Calculated properties

With LDA on r2SCAN+rVV10 geometries, we obtain for a ferroelectric Pca2_1 HfO<sub>2</sub>(001) film sandwiched between Ti-terminated TiN(111) electrodes under short-circuit conditions (8 cation planes thick, rock-salt TiN strained to fit the film, abrupt single-domain model, polarization counted from cubic fluorite, with 1/2 O added and 1/2 H added for each outermost cation at its top interface) (remark: not checked against measurements) a difference between the polarities in the two interfaces' mean electron barrier (polarized up minus down) of -0.04 eV and an energy difference between the polarities (polarized up minus down) of -0.37 J/m².
Calculations on a polar Pca2_1 Hf<sub>0.5</sub>Zr<sub>0.5</sub>O<sub>2</sub>(111) slab between the (0001) faces of two ruthenium electrodes shorted together (6 cation planes thick, ordered alloy, hcp Ru strained to fit the film, single domain, polarization counted from cubic fluorite, with Ga in place of all the outermost cations and 1/2 O removed for each outermost cation at its top interface) with r2SCAN+rVV10 (remark: not checked against measurements; an interface reacted) yield a difference between the polarities in the two interfaces' mean electron barrier (polarized up minus down) of 0.16 eV, an energy difference between the polarities (polarized up minus down) of -0.71 J/m² and a voltage on the top electrode that makes both polarities equally stable (to first order) of 1.00 V.
Calculations on a shorted capacitor of polar (Pca21) Hf0.5Zr0.5O2 (001) between Si-ended CoSi2(001) electrodes (8 cation planes thick, ordered alloy, fluorite-type CoSi2 strained to fit the film, abrupt single-domain model, polarization counted from cubic fluorite, with 1/2 N added for each outermost cation at its top interface) with RPBE on r2SCAN+rVV10 geometries (remark: not checked against measurements; the electrode is strained by up to 5.1%) yield a difference between the polarities in the two interfaces' mean electron barrier (polarized up minus down) of -0.13 eV and an energy difference between the polarities (polarized up minus down) of 0.44 J/m².
With LDA on r2SCAN+rVV10 geometries, we obtain for a polar Pca2_1 HfO<sub>2</sub>(001) slab between the (110) faces of two tungsten electrodes shorted together (8 cation planes thick, bcc W strained to fit the film, abrupt single-domain model, polarization counted from cubic fluorite, with 1/2 H added for each outermost cation at its top interface) (remark: not checked against measurements) a difference between the polarities in the two interfaces' mean electron barrier (polarized up minus down) of -0.14 eV and an energy difference between the polarities (polarized up minus down) of -0.11 J/m².